rev-vdW-DF2 run on Hf(NH₂)(HI)I on the Hf/N-terminated (100) surface of HfN (remark: some starts fell apart, so it may be short-lived) finished: Hf-N bond length within the adsorbate = 2.18 Å, N-H bond length within the adsorbate = 1.03 Å